Computed values

formula; system; method; remark; result
clean (111) surface of copper; "reaction [C6H5N]H* + AlH3(NMe3) → [C6H5N]AlH2(NMe3)* + H2 (AlH3(NMe3) = trihydrido(trimethylamine)aluminium) at a full inhibitor layer of aniline (bound by aniline → C6H6N* + ½ H2; 5.4 per nm²), supercell area 1.48 nm², p_gas = 10 Pa"; transition-state theory on rev-vdW-DF2//r2SCAN+rVV10; "not checked against measurements; from a constrained structure, not a true saddle; with estimated vibrations"; common logarithm of the forward reaction rate coefficient (per second, from the adsorbed state) at 250 °C -30.3
bare TiN(100) slab; "reaction Si2Cl6 → Si(SiCl3)Cl2* + Cl* at a full inhibitor layer of butanethiol (bound by BuSH → C4H9S* + ½ H2; 5.6 per nm²), less one molecule per cell,, supercell area 1.78 nm², p_gas = 10 Pa"; transition-state theory on optB88-vdW//r2SCAN+rVV10; "not checked against measurements; from a constrained structure, not a true saddle; the inhibitors move aside, over an unknown barrier; the reference layer relaxed to a lower form; the top may be a constrained point on the way into the layer; with estimated vibrations"; "activation energy for reaction out of the adsorbed state from the Arrhenius equation at 400 °C 1.31 eV; common logarithm of the forward reaction rate coefficient (per second, from the adsorbed state) at 400 °C 2.0; lg(r_f / s⁻¹) per site, reverse reaction excluded, T = 400 °C -7.2"
amorphous HfO2 with 6.7 OH per nm²; "reaction O-H* + Hf(NEtMe)4 → O-Hf(NEtMe)3* + HNEtMe (Hf(NEtMe)4 = tetrakis(ethylmethylamido)hafnium) at a full inhibitor layer of ethanol (bound by EtOH + OH* → C2H5O* + H2O; 5.9 per nm²), 1.19 nm² cell"; r2SCAN+rVV10; "not checked against measurements; a lower path may exist; from a constrained structure, not a true saddle; one patch of a glass that a learned potential made"; "E_TS − E(separated reactants) 4.27 eV; E_TS(inhibited) − E_TS(uninhibited), each at its best site 6.43 eV"
clean (0001) surface of ruthenium; "reaction Hf(MeCp)2Me2 → Hf(MeCp)Me2* + MeCp* (Hf(MeCp)2Me2 = dimethylbis(methylcyclopentadienyl)hafnium) at a full inhibitor layer of aniline (bound by aniline → C6H6N* + ½ H2; 1.9 per nm²), less one molecule per cell,, A = 1.57 nm² per cell"; rev-vdW-DF2//r2SCAN+rVV10; "not checked against measurements; other bonds change too"; ΔE_r for forming the adsorbed products from the non-interacting reactants -1.95 eV